TaWMo in Fmm2, (100) surface, 6.4 Å film
functional: rev-vdW-DF2
remark: doubtful: it includes the strain energy of another functional's geometry
surface energy: 3.86 J m⁻²

Cu₂Ni₂Co(10-10) surface in P-3m1, 8.6 Å thin film
functional: vdW-DF-cx
remark: doubtful: it includes the strain energy of another functional's geometry
surface energy: 2.93 J m⁻²

BaGeAs₂(110) surface in I-42d, 7.9 Å thin film
functional: DFT (LDA)
remark: doubtful: it includes the strain energy of another functional's geometry
surface energy: 0.56 J m⁻²

Sr2Au in Pnnm, (001) surface, 4.5 Å film
functional: r²SCAN+SOC
surface energy: 0.57 J m⁻²

NiPt₂Co(11-20) surface in R-3m, 6.7 Å thin film
functional: EAM (force field)
surface energy: 2.63 J m⁻²

InHf₅(10-10) surface in P-62m, 4.7 Å thin film
functional: r²SCAN+D3(BJ)
remark: doubtful: it includes the strain energy of another functional's geometry
surface energy: 2.40 J m⁻²

Ga₂AgSc₂(010) surface in C2/m, 6.3 Å thin film
functional: rMS-RPBEl
remark: doubtful: it includes the strain energy of another functional's geometry
surface energy: 1.44 J m⁻²

NiPtCo₂Fe₂(10-10) surface in P-3m1, 10.5 Å thin film
functional: DFT (r2SCAN)
remark: doubtful: it includes the strain energy of another functional's geometry
surface energy: 2.23 J m⁻²

In2Al in C2/c, (001) surface, 11.1 Å film
functional: r²SCAN+D3(BJ)-ATM+SOC
surface energy: 0.63 J m⁻²

La4As2TeS in Imma, (110) surface, 12.2 Å film
functional: HISS
remark: doubtful: it includes the strain energy of another functional's geometry
surface energy: 0.55 J m⁻²

ZnRu₄Ti₃(11-20) surface in R-3m, 8.6 Å thin film
functional: DFT (PBEsol)
surface energy: 2.61 J m⁻²

In₂Au₅Sb₂(11-20) surface in P-3m1, 6.1 Å thin film
functional: HISS
remark: doubtful: it includes the strain energy of another functional's geometry
surface energy: 0.56 J m⁻²

Sc₂As(001) surface in P4/nmm, 14.8 Å thin film
functional: HISS+SOC
remark: doubtful: it includes the strain energy of another functional's geometry
surface energy: 1.20 J m⁻²

Ta2NbWC3 in R3m, (11-20) surface, 4.6 Å film
functional: vdW-DF-cx
remark: doubtful: it includes the strain energy of another functional's geometry
surface energy: 3.63 J m⁻²

Zr₃GeO(110) surface in Cmcm, 13.4 Å thin film
functional: DFT (LDA)
remark: doubtful: it includes the strain energy of another functional's geometry
surface energy: 2.13 J m⁻²

CuAg₈(001) surface in C2/m, 10.7 Å thin film
functional: WC
surface energy: 1.30 J m⁻²